crystal	space group	method	result
Y3CuGeS7	P6_3	DFT-r2SCAN	rms displacement at 298 K (S, c) 0.095 Å; rms displacement at 298 K (S, perpendicular to c) 0.087 Å
nickel cobalt fluoride (NiCoF4)	Cmmm	r2SCAN+U	rms displacement at 298 K (F, a) 0.112 Å; rms displacement at 298 K (F, b) 0.111 Å; rms displacement at 298 K (F, c) 0.086 Å
magnesium silicide (Mg15Si)	P-6m2	DFT-r2SCAN	rms displacement at 298 K (Mg, c) 0.121 Å; rms displacement at 298 K (Mg, perpendicular to c) 0.122 Å; rms displacement at 298 K (Si, c) 0.155 Å; rms displacement at 298 K (Si, perpendicular to c) 0.144 Å
barium lanthanum copper telluride (BaLaCuTe3)	Pnma	r2SCAN+rVV10	rms displacement at 298 K (Cu, a) 0.138 Å; rms displacement at 298 K (Cu, b) 0.158 Å; rms displacement at 298 K (Cu, c) 0.141 Å; rms displacement at 298 K (Te, a) 0.111 Å; rms displacement at 298 K (Te, b) 0.101 Å; rms displacement at 298 K (Te, c) 0.109 Å
Yb-Pd-Ga compound YbPdGa2	Cmcm	DFT-r2SCAN	rms displacement at 298 K (Ga, a) 0.101 Å; rms displacement at 298 K (Ga, b) 0.106 Å; rms displacement at 298 K (Ga, c) 0.086 Å
LaScTeO6	P-31c	DFT-r2SCAN	rms displacement at 298 K (La, c) 0.068 Å; rms displacement at 298 K (La, perpendicular to c) 0.087 Å; rms displacement at 298 K (Sc, c) 0.093 Å; rms displacement at 298 K (Sc, perpendicular to c) 0.066 Å; rms displacement at 298 K (Te, c) 0.069 Å; rms displacement at 298 K (Te, perpendicular to c) 0.060 Å
magnesium tin nitride (MgSnN2)	I-42d	DFT-r2SCAN	rms displacement at 298 K (Mg, c) 0.076 Å; rms displacement at 298 K (Mg, perpendicular to c) 0.073 Å; rms displacement at 298 K (Sn, c) 0.063 Å; rms displacement at 298 K (Sn, perpendicular to c) 0.065 Å; rms displacement at 298 K (N, c) 0.074 Å; rms displacement at 298 K (N, perpendicular to c) 0.073 Å
PtGeS4	C2/m	r2SCAN+rVV10	rms displacement at 298 K (S, a) 0.088 Å; rms displacement at 298 K (S, b) 0.077 Å; rms displacement at 298 K (S, c) 0.077 Å
Ba2Mn2Sb2O	P6_3/mmc	r2SCAN+rVV10	rms displacement at 298 K (Ba, c) 0.098 Å; rms displacement at 298 K (Ba, perpendicular to c) 0.099 Å; rms displacement at 298 K (Mn, c) 0.091 Å; rms displacement at 298 K (Mn, perpendicular to c) 0.100 Å; rms displacement at 298 K (Sb, c) 0.102 Å; rms displacement at 298 K (Sb, perpendicular to c) 0.091 Å
Rb2Ba3Cu2Sb2S10	C2/m	r2SCAN+rVV10	rms displacement at 298 K (S, a) 0.142 Å; rms displacement at 298 K (S, b) 0.116 Å; rms displacement at 298 K (S, c) 0.120 Å
Co2P-type MnFeP	-	DFT-r2SCAN	rms displacement at 298 K (P, a) 0.062 Å; rms displacement at 298 K (P, b) 0.059 Å; rms displacement at 298 K (P, c) 0.062 Å
Sc2Se2S	C2/m	DFT-r2SCAN	rms displacement at 298 K (S, a) 0.083 Å; rms displacement at 298 K (S, b) 0.092 Å; rms displacement at 298 K (S, c) 0.085 Å
ordered BeTe0.5Se0.5	P-4m2	DFT-r2SCAN	rms displacement at 298 K (Be, c) 0.095 Å; rms displacement at 298 K (Be, perpendicular to c) 0.096 Å; rms displacement at 298 K (Te, c) 0.079 Å; rms displacement at 298 K (Te, perpendicular to c) 0.078 Å; rms displacement at 298 K (Se, c) 0.078 Å; rms displacement at 298 K (Se, perpendicular to c) 0.080 Å
barium rhodium ruthenium oxide (BaRhRuO6)	P312	DFT-r2SCAN	rms displacement at 298 K (O, c) 0.112 Å; rms displacement at 298 K (O, perpendicular to c) 0.099 Å
barium hafnium vanadium oxide (Ba2HfVO6)	I4/mmm	r2SCAN+U	rms displacement at 298 K (O, c) 0.078 Å; rms displacement at 298 K (O, perpendicular to c) 0.078 Å
rubidium aluminum antimonide (Rb6AlSb3)	P2_1/m	r2SCAN+rVV10	rms displacement at 298 K (Sb, a) 0.148 Å; rms displacement at 298 K (Sb, b) 0.166 Å; rms displacement at 298 K (Sb, c) 0.140 Å
yttrium manganese tin sulfide (Y6MnSn2S14)	P3	DFT-r2SCAN	rms displacement at 298 K (S, c) 0.097 Å; rms displacement at 298 K (S, perpendicular to c) 0.096 Å
magnesium scandium chromium selenide (Mg2ScCr3Se8)	R-3m	DFT-r2SCAN	rms displacement at 298 K (Mg, c) 0.104 Å; rms displacement at 298 K (Mg, perpendicular to c) 0.103 Å; rms displacement at 298 K (Sc, c) 0.097 Å; rms displacement at 298 K (Sc, perpendicular to c) 0.109 Å; rms displacement at 298 K (Cr, c) 0.089 Å; rms displacement at 298 K (Cr, perpendicular to c) 0.086 Å
rubidium gold silicide (Rb3AuSi4)	Pmmn	DFT-r2SCAN	rms displacement at 298 K (Si, a) 0.152 Å; rms displacement at 298 K (Si, b) 0.150 Å; rms displacement at 298 K (Si, c) 0.110 Å
rubidium europium iodide (RbEuI3)	Cmcm	r2SCAN+rVV10	rms displacement at 298 K (Rb, a) 0.168 Å; rms displacement at 298 K (Rb, b) 0.211 Å; rms displacement at 298 K (Rb, c) 0.202 Å; rms displacement at 298 K (Eu, a) 0.137 Å; rms displacement at 298 K (Eu, b) 0.160 Å; rms displacement at 298 K (Eu, c) 0.152 Å
SrHf(BO3)2	R-3	DFT-r2SCAN	rms displacement at 298 K (Sr, c) 0.086 Å; rms displacement at 298 K (Sr, perpendicular to c) 0.097 Å; rms displacement at 298 K (Hf, c) 0.078 Å; rms displacement at 298 K (Hf, perpendicular to c) 0.063 Å; rms displacement at 298 K (B, c) 0.087 Å; rms displacement at 298 K (B, perpendicular to c) 0.073 Å
GaSiS3	P-31m	r2SCAN+rVV10	rms displacement at 298 K (Ga, c) 0.153 Å; rms displacement at 298 K (Ga, perpendicular to c) 0.095 Å; rms displacement at 298 K (Si, c) 0.124 Å; rms displacement at 298 K (Si, perpendicular to c) 0.081 Å; rms displacement at 298 K (S, c) 0.130 Å; rms displacement at 298 K (S, perpendicular to c) 0.087 Å
ZnInMoO4	Imma	r2SCAN+U	rms displacement at 298 K (Mo, a) 0.061 Å; rms displacement at 298 K (Mo, b) 0.066 Å; rms displacement at 298 K (Mo, c) 0.058 Å; rms displacement at 298 K (O, a) 0.075 Å; rms displacement at 298 K (O, b) 0.075 Å; rms displacement at 298 K (O, c) 0.072 Å
K2CdO2	Pbcn	DFT-r2SCAN	rms displacement at 298 K (K, a) 0.135 Å; rms displacement at 298 K (K, b) 0.139 Å; rms displacement at 298 K (K, c) 0.145 Å; rms displacement at 298 K (Cd, a) 0.130 Å; rms displacement at 298 K (Cd, b) 0.109 Å; rms displacement at 298 K (Cd, c) 0.088 Å